Formula  Space group  Method  Result
Sn3CaTe4  R3m  derived from perturbation theory for the dielectric response (r2SCAN)  greatest of the three principal refractive indices 5.70; ⟨Z*⟩(Sn) 6.71 e
V5SbO15  P4/n  derived from perturbation theory for the dielectric response (r2SCAN)  greatest of the three principal refractive indices 2.57; max. principal BEC of V 9.21 e